According to PET-MAD-S 1.6 (machine-learned potential), gallium(III) phosphide (space group P-6m2, no. 187) (at 1.5 GPa) (remark: doubtful: it includes the strain energy of another functional's geometry) has an enthalpy with the P63/mmc phase taken as zero of -40.85 meV atom⁻¹.